crystal  symmetry  method  result
Li3VO4  Pmn21  r2SCAN  depth of the in-gap state of the self-trapped hole 1.79 eV; energy gain upon hole self-trapping 0.62 eV
Ca4CdO5  I4/m  r2SCAN  depth of the in-gap state of the self-trapped hole 0.92 eV; energy gain upon hole self-trapping 0.327 eV
Au(TeO3)Cl  P-1  r2SCAN+rVV10  depth of the in-gap state of the self-trapped hole 0.82 eV; energy gain upon hole self-trapping 0.30 eV
Ba5Al6O14  Cmc21  r2SCAN  depth of the in-gap state of the self-trapped hole 1.98 eV; energy gain upon hole self-trapping 0.83 eV; O-site self-trapped hole (STH) level above the valence band edge 1.98 eV
Mg3BN3  P63/mmc  r2SCAN+rVV10  depth of the in-gap state of the self-trapped hole 0.83 eV; energy gain upon hole self-trapping 0.218 eV
kalsilite (KAlSiO4)  P63  r2SCAN  depth of the in-gap state of the self-trapped hole 2.17 eV; energy gain upon hole self-trapping 0.71 eV
Ca2GaSbN4  Pmn21  r2SCAN  depth of the in-gap state of the self-trapped hole 0.83 eV; energy gain upon hole self-trapping 0.30 eV
Y4Ti3SnO14  R-3m  r2SCAN  depth of the in-gap state of the self-trapped hole 1.75 eV; energy gain upon hole self-trapping 0.62 eV
hexagonal ZnTiO3  -  r2SCAN  depth of the in-gap state of the self-trapped hole 0.93 eV; energy gain upon hole self-trapping 0.26 eV; O-site self-trapped hole (STH) level above the valence band edge 0.93 eV
Sr6ZrO8  Fm-3m  r2SCAN  depth of the in-gap state of the self-trapped hole 1.67 eV; energy gain upon hole self-trapping 0.617 eV
orthorhombic perovskite CaHfO3  -  r2SCAN  depth of the in-gap state of the self-trapped hole 1.89 eV; energy gain upon hole self-trapping 0.66 eV; O-site self-trapped hole (STH) level above the valence band edge 1.89 eV
sinhalite (MgAlBO4)  -  r2SCAN  depth of the in-gap state of the self-trapped hole 2.48 eV; energy gain upon hole self-trapping 0.94 eV